## Al₅CuNi₃Rh [P4mm]
DFT (r2SCAN) results
ΔE_f: -0.70 eV atom⁻¹

## Ag2IBr [P4/nmm]
GFN1-xTB (tight binding) results
calculated electronic band gap: 1.62 eV